At the PBE+U level, Li4MnTeO6 [C2] shows a net magnetic moment μ of 0.0 μB/atom. At the LDA level, orthorhombic SiSe<sub>2</sub> (remark: doubtful: it relaxed to a cell whose proportions differ from the given one's by over 8%) shows a softest optical mode frequency at q = 0 (negative if unstable) of 59.00 cm⁻¹. According to LDA, 1T-HfS2 [P-3m1] has an atomic volume of 21 A^3/atom. At the PBEsol level, YScInN<sub>3</sub> (yttrium scandium indium nitride) [P3m1, no. 156] (+3.6% shear deformation between [11-20] and [0001]) (remark: doubtful) shows an average electron effective mass of 0.49 m₀. According to GW (G0W0@LDA), wurtzite MgTe [P6<sub>3</sub>mc, no. 186] (under an applied pressure of 6 GPa) has a calculated minimum vertical band gap of 4.102 eV. As measured, MgTe (β, wurtzite, P63mc) at ambient pressure has a band gap of 3.49 eV (direct). According to r²SCAN, AuSn2Sb2 [C222] (-1.5% uniaxial strain along [100]) has a lattice parameter a of 6.314 Å, a unit-cell edge length b of 12.46 Å, a c of 6.690 Å, a ρ<sub>calc</sub> of 8.559 g/cm^3, an average nearest-neighbor distance ⟨d<sub>NN</sub>⟩ of 2.826 Å and a smallest first-neighbour distance of antimony of 2.826 Å. According to r²SCAN, Ti3NiSi4 [Pm] (+1.5% biaxial strain in the (001) plane) has an electronic DOS in a window of about ±0.2 eV centered on the Fermi energy of 0.443 states/eV per atom. According to PBEsol, Ba<sub>2</sub>SrTi<sub>3</sub>O<sub>9</sub> (barium strontium titanium oxide) [P4mm, no. 99] (-1.5% (100) biaxial strain) has a c of 11.83 Å, a ρ<sub>calc</sub> of 5.906 g/cm^3, an average nearest-neighbor distance ⟨d<sub>NN</sub>⟩ of 2.084 Å, a smallest first-neighbour distance of barium of 2.762 Å, a longest Ba–X distance (X = first-shell neighbor) of 2.872 Å and a lattice strain perpendicular to the (100) planes of 1.018 %.